DFT results

Within r2SCAN with half a core hole, an O atom (neighbours Ga at 1.84 Å (which has 4 O), Ga at 1.87 Å (4 O), In at 2.18 Å (6 O)) in low-density amorphous InGaZnO4 (5.53 g/cm³) (defect-free, melt-quenched sample 4, broadened by 1 eV, energy scale aligned to the experimental peak of ZnO) (remark: not checked against measurements; a learned potential made the glass) is found to have an O K-edge XAS peak cross-section (1st of 3 peaks) of 0.80 Mb, an O K-edge XANES peak height (absolute cross section, 2nd of 3 peaks) of 1.29 Mb and an O K-edge XANES intensity at the top of peak 3 of 3 (as a cross section) of 0.50 Mb.